HSE06 gives AlGaTe₃ [Pmm2] a density ρ of 4.899 g/cc, an average nearest-neighbor distance of 2.596 Å, a unit cell dimension a of 4.187 Å, a lattice parameter b of 12.68 Å, a c lattice constant of 6.125 Å and a mean first-shell distance at the Te site of 2.640 Å.

HSE12 predicts that SrCaTi₄O₁₀ [P1] ((100) plane strained biaxially by -1%) has a computed Eg of 5.12 eV.

r2SCAN gives Y₃C₂ [R3̄m] (P = 1.5 GPa) a density of states within about 0.2 eV of the Fermi energy of 0.282 states/eV per atom.

HSE06 gives IrAsO₄ [C2/c] a density of states within about 0.4 eV of the Fermi energy of 0.245 states/eV per atom.

BEEF-vdW gives Nd₂AlNO₃ [I4mm] a formation energy of -2.77 eV/atom.

BEEF-vdW gives Zr5Al3C [P63/mcm] a density of states within about 0.4 eV of the Fermi energy of 0.782 states/eV per atom.

r2SCAN predicts that Zr3W3C5 [Cm] (+1% biaxial strain in the (001) plane) has an atomic volume of 12.7 Å³/atom.

PBEsol gives Nb₅MoCo₄ [P4/mmm] (-1.5% (001) biaxial strain, out-of-plane dimension fixed) a density of states within about 0.2 eV of the Fermi energy of 1.127 states/eV per atom, an energy relative to the unstrained structure of 11.97 meV atom⁻¹ and an average in-plane stress (tensile positive) of -8.463 GPa.